Computed values

amorphous In-Ga-Zn-O (In:Ga:Zn = 1:3:6), In atom (bonded to 6 O; 3.86 Å from the defect) at an O vacancy holding two H (charge +2; as one H on metal and a hydroxyl; the missing O was bonded to 1 In, 1 Ga and 2 Zn; nearest metals Ga at 1.9 Å, Zn at 2.0 Å, Zn at 2.2 Å, In at 3.1 Å and Ga at 3.5 Å) by HSE06 on r²SCAN geometries (remark: such values missed their lab check, which had only other elements; a learned potential made the glass; the sign means little, as η is near 1) → quadrupole coupling C_Q of ¹¹⁵In -178 MHz
gas-phase dissociation ZrCl(NMe2)2 → Zr(NMe2)2 + Cl by r²SCAN-D4//ωB97X-D3(BJ) (remark: not checked against measurements; a ground state's spin is unsure) → bond dissociation energy at 0 K 5.49 eV
tetragonal BaPdSi₃ (I4mm, #107), crystal structure from r2SCAN by HSE06 + Boltzmann transport with a constant relaxation time (remark: the same calculation in r2SCAN missed its lab check on Hall coefficients for a constant mean free path) → ordinary weak-field Hall coefficient at 295 K (negative if electron-like) (field along a) 2.01 ×10⁻¹⁰ m³/C, ordinary weak-field Hall coefficient at 295 K (negative if electron-like) (field along c) 2.92 ×10⁻¹⁰ m³/C, ordinary weak-field Hall coefficient at 295 K (negative if electron-like) (averaged over directions) 2.31 ×10⁻¹⁰ m³/C
Al in place of one Ti atom 4.2 Å below the TiN(100) surface by r²SCAN+rVV10 on rescaled rev-vdW-DF2 geometries (remark: the same calculation in rev-vdW-DF2 missed its lab check on pure metals) → substitution energy (Al taken from solid Al, Ti returned to solid Ti) 1.64 eV
Si(100)-(2×1), with one H on each dimer atom, etch step H2O2(g) → H2O (near the surface, with no covalent bond to it) + O (on its neighbour Si and the site's own Si), with the surface's Si-Si (the named bond) parted (the first reaction of H2O2 near the Si-Si back bond of (*Si)2Si(OH)2; once the site has reacted with 1 H2O), 1.18 nm² cell by HSE06-D3(BJ)//r²SCAN+rVV10 with a ωB97M-V cluster correction (remark: r2SCAN+rVV10 missed its lab check on barriers; another bond may react more easily) → activation barrier (from the adsorbed state) 1.19 eV, transition-state energy (relative to the separated reactants) 0.64 eV, reverse barrier 6.54 eV
reaction SiH₂FI(g) → SiHFI(g) + H(g) by ωB97M-V//ωB97X-D3(BJ) (remark: not checked against measurements) → bond dissociation energy at 0 K 3.89 eV
amorphous HfO₂ with 6.7 OH/nm², reaction O-H* + HfCpCl3 → O-Hf(C5H5)Cl2* + HCl (HfCpCl3 = trichloro(cyclopentadienyl)hafnium), 1.19 nm² surface unit cell by rev-vdW-DF2//r²SCAN+rVV10 (remark: r2SCAN+rVV10 missed its lab check on barriers; from a constrained structure, not a true saddle; one patch of a glass that a learned potential made) → activation barrier (from the adsorbed state) 1.00 eV, transition-state energy (relative to the separated reactants) -0.95 eV
extra hydrogen atom in an interstitial position near the Al₂O₃/SiC(0001) boundary (4H polytype), 2.5 Å into the 4H-SiC from interface 1, the Si face, (0001), of 4H-SiC against Al2O3, bonded to 1 C + 1 Si at charge +1, bonded to 3 Si at charge -1, Fermi level at the VBM of 4H-SiC, against H2 molecules by r2SCAN (remark: one site in one model; not checked against measurements) → formation energy (charge 0) 2.98 eV, formation energy (charge -1) 3.87 eV
cubic cobalt disilicide (CoSi₂) (Fm3̄m, #225), V_CoV_Si by RPBE + transition-state theory with r²SCAN vibrations (remark: the same calculation in r2SCAN missed its lab check on diffusion in compounds; the vibrations may not be converged with the k-points; the vibrations' electronic state is unsure) → log10 of the defect's own diffusion coefficient in cm²/s at 300 °C -11.2
cubic rhodium metal (Rh) (Fm3̄m, #225), freestanding (111) thin film (t = 1.32 nm), 6 ML thick by RPBE on rescaled r²SCAN geometries (remark: not checked against measurements) → excess energy over the bulk crystal (0 K) 0.239 eV/atom, excess energy per nominal surface area (0 K) 1.79 J/m²
oxygen vacancy near the a-Al₂O₃/a-In₃GaZn₂O₈ interface, a-Al₂O₃ side, 1.4 Å from interface 2, site with 3 Al nearest neighbors by HSE06 (remark: one site in one model; one charge is only metastable; a nearby site is lower; a lower state of another sort isn't counted; includes a wider rearrangement of the stack; not converged with the cell's size; a lower structure may be missing; this method missed its lab check; includes rebonding) → vertical level above valence band of amorphous In3GaZn2O8 (charge +1 to +2) 0.36 eV, relaxation energy after the vertical transition (charge +1 to +2) 3.20 eV, mass-weighted displacement ΔQ between the charge states (+2/+1) 22.8 amu^½ Å
Ge-terminated Si(001)-(2×1), clean apart from the reaction site, with Ge as the top atomic layer, reaction C2H5* → H* + C2H4(g) (β-hydride elimination; the group's β H atom goes to a surface Ge atom that is two bonds from its site) at the two atoms of one dimer (Ge-C2H5 and Ge-H), surface cell area 2.36 nm² by rev-vdW-DF2//r²SCAN+rVV10 (remark: not checked against measurements; a spin crossing wasn't calculated; a state with two lone dangling bonds may have a lower, spin-polarized form; its electronic state is in doubt) → overall barrier (largest rise from any state to a later one, desorption included) 2.00 eV
gaseous Al(iBu)Cl2, name: dichloro(isobutyl)aluminium by ωB97M-V//ωB97X-D3(BJ) → C 2p share of the orbital emptied by vertical ionization 64 %, Cl 3p share of the orbital emptied by vertical ionization 20 %, H 1s share of the orbital emptied by vertical ionization 5 %, Al 3s share of the orbital emptied by vertical ionization 4 %, root-mean-square radius of the orbital emptied by vertical ionization 2.1 Å
F in place of one Si atom 4.6 Å below the Si/Ti-terminated C54-TiSi2(131) surface, axes a < b < c by r²SCAN+rVV10 on rescaled rev-vdW-DF2 geometries (remark: the same calculation in rev-vdW-DF2 missed its lab check on pure metals) → substitution energy (F taken from gaseous HF minus ½ H2, Si returned to solid Si) 1.84 eV
wurtzite Al0.67Sc0.33N with Mg on 12.5% of the cation sites and compensating vacancies on 4.17% of the N sites, stress-free, one quasi-random Al26Sc16Mg6N46 cell by LDA (remark: the same calculation in r2SCAN+rVV10 missed its lab check) → electromechanical coupling kt² 37.1 %
Pt (Fm-3m), free-standing 0.23 nm thick (111) film, 1 atomic layer, 300 K, current along [10-1] by PBEsol + non-self-consistent spin-orbit coupling (remark: not checked against measurements) → ballistic conductance per width (Fermi level shifted by -0.2 eV) 6.10 G₀/nm, ballistic conductance per width (Fermi level shifted by -0.1 eV) 5.05 G₀/nm, ballistic conductance per width (Fermi level shifted by +0.1 eV) 6.32 G₀/nm, ballistic conductance per width (Fermi level shifted by +0.2 eV) 5.83 G₀/nm
an O vacancy in amorphous In-Ga-Zn oxide (In:Ga:Zn = 2:1:2), 161-atom sample no. 5 by HSE06 + transition-state theory with r²SCAN prefactors (remark: a learned potential made the glass; not checked against measurements; corrected for the glass's own relaxation) → activation energy of the defect's diffusivity (charge +2, 100 to 400 °C) 1.38 eV, log10 of the diffusivity's Arrhenius prefactor in cm²/s (charge +2, 100 to 400 °C) -3.1
pristine Mo(110), pentakis(dimethylamido)tantalum adsorbed, 1.12 nm² surface unit cell by transition-state theory on rev-vdW-DF2//r²SCAN+rVV10 (remark: this method missed its lab check on desorption; the adsorbed molecule has a nearly broken bond) → Arrhenius activation energy of molecular desorption (250 °C) 2.19 eV, log10 of the rate constant of molecular desorption in s⁻¹ (150 °C) -3.8, log10 of the rate constant of molecular desorption in s⁻¹ (250 °C) 1.2, log10 of the rate constant of molecular desorption in s⁻¹ (350 °C) 4.5, log10 of the rate constant of molecular desorption in s⁻¹ (450 °C) 7.0
a 4-layer stack of H-MoTe2 in AbA CaC AcA CaC stacking, sites lettered from the bottom, anions in capitals by r²SCAN+rVV10 (remark: not checked against measurements) → valence band maximum relative to the vacuum above (at Γ) -4.984 eV, share of the valence band maximum on layer 1 from the bottom 11 %, share of the valence band maximum on layer 2 from the bottom 41 %, share of the valence band maximum on layer 3 from the bottom 39 %, share of the valence band maximum on layer 4 from the bottom 9 %, conduction band minimum relative to the vacuum above (at 0.60 of the way from Γ to K) -3.991 eV
gas-phase reaction PH2(vinyl) → PH3 + C2H2 by transition-state theory on ωB97M-V//PBE0-D3(BJ) (remark: not checked against measurements) → log10 of the high-pressure rate constant in s⁻¹ (200 °C) -23.0, log10 of the high-pressure rate constant in s⁻¹ (300 °C) -16.7, log10 of the high-pressure rate constant in s⁻¹ (400 °C) -12.3
antipolar orthorhombic (Pbca) ZrO2 with Ge on 6.25% of the cation sites and uncompensated vacancies on 1.56% of the O sites, stress-free, one quasi-random Zr30Ge2O63 cell by LDA (remark: not checked against measurements) → shortest edge of the pseudocubic cell 4.983 Å, middle edge of the pseudocubic cell 5.034 Å, longest edge of the pseudocubic cell 5.198 Å
cubic aluminium phosphide, point defect O_P by HSE06 → distance from the O atom to its nearest neighbour, Al (charge 0) 1.92 Å, displacement of the O atom from the lattice site (charge 0) 0.60 Å, distance from the O atom to its nearest neighbour, Al (charge -1) 1.85 Å, displacement of the O atom from the lattice site (charge -1) 0.81 Å
gas-phase abstraction MoH2Cp2 + NH2 → MoHCp2 + NH3 by r²SCAN-D4//ωB97X-D3(BJ) (remark: the same calculation in ωB97M-V missed its lab check on activation energies) → activation enthalpy at 298 K (from separated reactants, doublet path) -14.5 kJ/mol
amorphous In-Ga-Zn-O (In:Ga:Zn = 4:2:3), In atom (bonded to 6 O; 3.38 Å from the defect) at an O vacancy holding two H (charge +2; as one H on metal and a hydroxyl; the missing O was bonded to 1 In, 1 Ga and 2 Zn; nearest metals Ga at 1.8 Å, Zn at 2.1 Å, In at 2.5 Å, Zn at 2.9 Å and Zn at 3.5 Å) by LAK on r²SCAN geometries (remark: such values missed their lab check, which had only other elements; a learned potential made the glass) → quadrupole coupling C_Q of ¹¹⁵In -134 MHz
monoclinic P21/c ZrO₂ with 3.12% cation-site Sr doping and 1.56% of O sites vacant for charge compensation, epitaxially strained to the (111) plane of the polar phase at +2% biaxial strain, in its own lowest-energy orientation, single Zr₃₁SrO₆₃ SQS by r²SCAN+rVV10 → mean Born effective charge of Sr 2.70 e, mean Born effective charge of Zr 5.29 e, mean Born effective charge of O -2.65 e
Hf adatom on freestanding monolayer 1T-SnS₂ by HSE06 (remark: the same atoms are lower as another defect; such sites, shapes and spins missed their lab check) → net spin moment (charge +2) 0.0 μB, distance from the Hf atom to its nearest neighbour, S (charge +2) 2.38 Å, height of the Hf atom above the sheet's outer atomic plane (charge +2) 0.69 Å, Bader charge of the Hf atom (charge +2) 1.96 e, net spin moment (charge +1) 1 μB, distance from the Hf atom to its nearest neighbour, S (charge +1) 2.37 Å
the gas-phase dissociative electron attachment e⁻ + SnMe3(SiMe3) → SnMe3 + SiMe3⁻ by ωB97M-V//ωB97X-D3(BJ) (remark: not checked against measurements) → thermochemical threshold energy at 0 K 2.06 eV
bare NiSi(010), in the setting Pnma, whose b is the shortest axis, C atom (bonded to H and 2 C, and to Si of the surface; one of 3 alike) of intact adsorbed aniline, coverage 0.89 per nm² by RPBE ΔSCF on r²SCAN+rVV10 geometries (remark: not checked against measurements; the thin slab distorts; the surface is metastable, as it has a lower form) → core-level C 1s binding-energy shift (relative to C bonded to H and 2 C in gaseous aniline, 1.39 and 1.40 Å from its heavy neighbours, after adding the adsorbate-free surface's work function) -0.45 eV
gallium(III) nitride (GaN), Hᵢ–As_N complex, charge state +1 by r2SCAN → Bader charge of Ga (mean over 2 atoms 3.1 Å from the defect's centre) 1.43 e, Bader charge of N (one atom 3.5 Å from the defect's centre) -1.60 e, Bader charge of Ga (one atom 3.8 Å from the defect's centre) 1.64 e, Bader charge of Ga (one atom 4.2 Å from the defect's centre) 1.63 e, Bader charge of N (one atom 4.2 Å from the defect's centre) -1.62 e
amorphous In-Ga-Zn-O (In:Ga:Zn = 3:1:1), Zn atom (bonded to 4 O; 2.85 Å from the defect) at interstitial H (charge +1; as a hydroxyl; nearest metals Ga at 2.4 Å, Zn at 2.7 Å, Zn at 2.8 Å, Zn at 2.9 Å and Ga at 3.0 Å) by HSE06 on r²SCAN geometries (remark: such values missed their lab check; a learned potential made the glass) → quadrupole coupling C_Q of ⁶⁷Zn 28.8 MHz
surface reaction hfac(ads) + H₂O(ads) → Hhfac(ads) + OH(ads) on Ir(211), Hhfac: hexafluoroacetylacetone (enol), hfac: hexafluoroacetylacetonate by RPBE//rev-vdW-DF2 (remark: not checked against measurements) → reaction energy (each species adsorbed separately) -0.11 eV
aqueous conversion of [NiF2(OH)(H2O)3]⁻ (distorted octahedral, triplet) to [NiF2(OH)(H2O)2]⁻ (square pyramidal, triplet), water in the balanced reaction taken as liquid by r²SCAN-D4/SMD//B3LYP-D4 with no outer waters (remark: not checked against measurements) → standard Gibbs energy change at 25 °C 10.0 kJ/mol